O-vacancy center (2 adjacent O exchanged for 2 N) near the interface in model 2 of the all-amorphous SiO$_2$-on-InGaZnO$_4$ heterostructure, 1.3 Å into the amorphous InGaZnO4 from interface 2 by HSE (remark: one site in one model; shallow levels aren't counted; a nearby site is lower; a lower state of another sort isn't counted; the defect moves or rebonds away from this site; includes a wider rearrangement of the stack) => equilibrium trap charge state with E$_F$ at E$_v$ of a-InGaZnO$_4$ 4 e, most stable charge state when E$_F$ lies at the CBM of a-InGaZnO$_4$ 0.00 e